DFT results

compound  symmetry  theory  lattice constant a [Å]  lattice constant c [Å]
Ga2PSb  P-4m2  DFT (PBE)  4.140  5.881